First-principles data

1. ilmenite-type LiNbO3, +1% biaxial strain in the (0001) plane: r²SCAN ε(0) 24; vs measured: unstrained LiNbO3 (R3c): static permittivity = 28 (single crystal, along polar axis)
2. NbIrCo (#194), +3.6% uniaxial strain along [11-20]: HSE density of states within about 0.2 eV of the Fermi energy 0.513 states/eV per atom, strain energy per atom 19.53 meV per atom, uniaxial stress σ (positive in tension) 12.84 GPa
3. ScBS3 (R-3c): GGA-PBEsol lowest optical-branch frequency at the BZ center (negative for an imaginary mode) 56.10 cm-1, one-third of the trace of the high-frequency dielectric tensor 7.891, isotropic average of the lattice thermal conductivity tensor at 300 K 3.483 W/(m K), κL perpendicular to c at 300 K 3.431 W/(m K), lattice contribution to the c-axis thermal conductivity at 300 K 3.585 W/(m K), average κL at 300 K (isotopically pure) 3.508 W/(m K)
4. Cd2HgSeTe2 (Cm): r²SCAN (remark: without LO-TO splitting) maximum zone-center phonon frequency (no LO-TO splitting) 173 cm-1
5. Ba6MgZnSe8 (#155): r²SCAN (remark: without LO-TO splitting) maximum zone-center phonon frequency (no LO-TO splitting) 371 cm-1
6. Sc3Ni2Zn (#123), +1.2% biaxial strain in the (100) plane: HSE theoretical band gap 0.0 eV
7. TaW2VP4 (#187): r²SCAN basal-plane resistivity due to electron-phonon scattering at 300 K 19.00 uOhm cm, electron-phonon mass enhancement parameter λ 0.300, 300 K electron mean free path 7.336 nm
8. La2AgCuSi2 (#187): DFT-LDA density of states within about 0.2 eV of the Fermi energy 0.454 states/eV per atom
9. Se (C2/m), at 3 GPa: rVV10 a-axis lattice constant 6.953 Å, b-axis length 3.776 Å, lattice parameter c 4.450 Å, crystal density 5.175 g/cm³, average nearest-neighbour interatomic distance 2.399 Å, distance from selenium to the closest atom in its first coordination shell 2.399 Å; vs measured: Se (P3121) at ambient pressure: density = 4.809 g/cm³ (299 K)
10. Zn4HgO5 (I4/m): MACE-MPA-0 (machine-learned potential) VRH shear modulus G 40.51 GPa, Hill Young's modulus EH 110.6 GPa, elastic stiffness c11 162.1 GPa, elastic stiffness c12 107.4 GPa, elastic stiffness c13 127.9 GPa, elastic stiffness c33 202.0 GPa
11. Mg2CdZn2S5 (#119): GGA-PBEsol θD^el 308.0 K
12. La2PdCuGe2 (P-6m2), +0.8% uniaxial strain along [1-100]: DFT-LDA density of states within about 0.2 eV of the Fermi energy 0.617 states/eV per atom